HSE06 run on Zn2AuPd8(001) slab (C2/m), film thickness 11.8 Å finished: work function = 4.69 eV